DFT results

With r2SCAN-D4//ωB97X-D3(BJ), we obtain for the gas-phase dissociative ionization e⁻ + OsOCl → OsCl + O⁺ + 2 e⁻ (remark: not checked against measurements) a 0 K thermochemical limit for the reaction of 19.99 eV.
Calculations on an S atom (bonded to 2 Ru and Al of the surface) of reacted H2S (split into S (on Al and Ru) and 2 × H (on Ru)) on clean (110) surface of RuAl (at a coverage of 1.00/nm²) with r2SCAN+rVV10 (remark: other products may be lower) yield an adsorbate–substrate bond distance d(S–Ru) of 2.29 Å, an adsorbate–substrate bond distance d(S–Al) of 2.37 Å and a perpendicular height above the outermost heavy atom of the adsorbate-free substrate of 1.8 Å.
Calculations on the intermediate in the aqueous cleavage of the Si-N bond of Si(OH)3-NHSiF3 (a cluster model of silicon nitride) by water (3 further explicit waters, in pure water, associative path; at this point: adduct) with ωB97M-V/SMD//B3LYP-D4 yield a Wiberg bond index of the Si–N bond to the leaving group of 0.56, a q_IAO(central Si) of 1.84 e and an IAO charge on the leaving N of -1.22 e.
With DFT-r2SCAN, we obtain for N on O's site next to interstitial Li in wurtzite ZnO in P63mc (charge 0) a Zn Bader charge averaged over 3 atoms located 2.0 Å from the center of the defect of 1.18 e, an O Bader charge averaged over 2 atoms located 2.4 Å from the center of the defect of -1.32 e, an O Bader charge averaged over 2 atoms located 2.8 Å from the center of the defect of -1.28 e, a Zn Bader charge (one atom, 2.9 Å from the defect center) of 1.21 e, a Zn Bader charge averaged over 3 atoms located 3.1 Å from the center of the defect of 1.24 e and an O Bader charge (one atom, 3.4 Å from the defect center) of -1.27 e.
Calculations on the reaction AlEt3 → AlEt2* + Et* (AlEt3 = triethylaluminium) at a full inhibitor layer of aniline (bound by aniline → C6H6N* + ½ H2; 2.6 per nm²) on clean (110) facet of Mo (1.54 nm² surface unit cell, gas-phase pressure of 10 Pa) with transition-state theory on optB88-vdW//r2SCAN+rVV10 (remark: not checked against measurements; an upper limit; from a constrained structure, not a true saddle; the final products' energy is unknown; the inhibitors move aside, over an unknown barrier; the true top may be higher; with estimated vibrations) yield a log10(r_net / s⁻¹) per site at 150 °C, competing reactions neglected of -26.3, a log10(r_net / s⁻¹) per site at 250 °C, competing reactions neglected of -21.8 and a log10(r_net / s⁻¹) per site at 350 °C, competing reactions neglected of -18.7.
With transition-state theory on CCSD(T)//PBE0-D3(BJ) with Lindemann falloff, we obtain for the gas-phase reaction cyclo[CH2CHCHCH2CHCHCHCH] → cyclo[CHCHCHCHCHCHCHCH] + H2 (remark: the same calculation in ωB97M-V missed its lab check on main-group rates) a log10(k_uni/s⁻¹) at 300 °C, 100 Pa N2 buffer gas of -13.9.
Calculations on a polycrystalline fluorite NiSi2 interconnect line with a 0.5 nm nonconducting liner (trench twice as deep as wide, 295 K, diffuse walls, grains as long as the conductor is wide) with LAK + a Boltzmann-Landauer line model (remark: not checked against measurements; some of the line model's inputs missed their lab checks; the grain boundaries' resistance may not be converged) yield a R/L at 8 nm trench width of 8460 Ω/μm, a R/L at 10 nm trench width of 4240 Ω/μm, a R/L at 15 nm trench width of 1270 Ω/μm, a R/L at 20 nm trench width of 563 Ω/μm and a R/L at 50 nm trench width of 50.3 Ω/μm.
Calculations on the O(Se)-V(Se) associate in 2H-tungsten(IV) selenide in P6_3/mmc (2H polytype, at the measured lattice, charge 0, atom: Se with 3 W at 2.52 to 2.56 Å and 1 O at 3.21 Å, 3.2 Å from the defect) with DFT-r2SCAN yield a ground-state partial charge on selenium from Bader analysis of -0.53 e and a change in Se Bader charge relative to the perfect crystal of 0.02 e.